Computed values

Task: estimate the r2SCAN+rVV10 result for NaLiB₂O₄ in #146.
Answer: formation energy -2.5 eV/atom

Q: What does r2SCAN+U give for Fe₉O₁₀ in #2?
A: The formation energy is -1.5 eV/atom.